| compound | space group | system | functional | theoretical bandgap [eV] |
|---|---|---|---|---|
| Zn<sub>8</sub>S<sub>3</sub>Se<sub>5</sub> | No. 160 | - | vdW-DF-cx | 1.30 |
| CaYIrRh<sub>3</sub> | No. 160 | - | r2SCAN meta-GGA | 0.00 |
| NaLaLiInCl6 | R3 | - | MS0 | 3.64 |
| BaLa<sub>2</sub>Hg<sub>3</sub> | No. 123 | on the lattice of CaLa2Hg3 | HSE06 hybrid DFT | 0.00 |
| Mg<sub>2</sub>HgPb | No. 225 | on the lattice of Mg2HgGe | HSE06 hybrid DFT | 0.00 |
| MgZnSe<sub>2</sub> | No. 160 | - | GW (G₀W₀@PBE) | 2.88 |
| Ta2NbAsSb2 | #38 | - | r²SCAN+D3(BJ) | 0.00 |
| La<sub>3</sub>Pt<sub>6</sub>CuAu<sub>2</sub> | No. 12 | - | HSE06 hybrid DFT | 0.00 |